Crystal & Space group & Method & Remark & Result & expt. \\
\hline
Na2MnSnBr6 & R3 & DFT-PBEsol & - & minimum optical phonon frequency ω_min at the Γ point (imaginary modes negative) 47.47 1/cm & - \\
MgCu2SnOSe3 & Cm & DFT (r2SCAN) & - & mass density 5.281 g/cm³; avg. NN distance r_NN 2.184 Å; lattice parameter along the a axis 7.828 Å; unit cell dimension b 7.841 Å; lattice parameter c 6.608 Å; lattice angle β of the conventional cell 125.8 degrees & - \\
Ti6Al2P & P-62m & DFT-PBEsol & without LO-TO splitting & highest Γ-point phonon frequency 427 1/cm & - \\
CuAu-ordered CuInS2 & - & sX-LDA & - & calculated energy band gap 1.22 eV & CuInS2 (chalcopyrite, I-42d): band gap 1.53 eV \\